Computed values

Crystal, Case, Theory, Remark, "Mean ICOHP per H–C bond, added H with 1 C neighbours [eV]", "avg. H-C bond order from ICOBI, added H on 1 C"
"4H-SiC(0001), with one H on each top Si atom, after adsorbing 2.0 HF per nm²", 0.98 nm^2 surface supercell, r2SCAN+rVV10, "a rebuilt layer, which a real surface needn't reach; from a provisional projection; on the hexagonally stacked one of this polytype's two terraces", -9.13, 0.89